DFT results

Calculations on a substitutional Ir impurity at the Si site in β-Si₃N₄ in P6₃/m (total magnetic moment 1 μB for q = 0 and 2 μB for q = -1) with DFT (r2SCAN) (remark: the spin is unsure; such values missed their lab check) yield a structural relaxation energy of the q = 0 state from the atomic positions of the q = -1 state of 0.69 eV, a dimensionless Huang–Rhys coupling constant S for the defect relaxing in charge state 0 from its charge -1 geometry of 13, an effective mode energy in charge state 0, one-dimensional 0/-1 configuration coordinate of 41 meV, a structural relaxation energy of the q = -1 state from the atomic positions of the q = 0 state of 0.68 eV, a dimensionless Huang–Rhys coupling constant S for the defect relaxing in charge state -1 from its charge 0 geometry of 14 and an effective mode energy in charge state -1, one-dimensional 0/-1 configuration coordinate of 39 meV.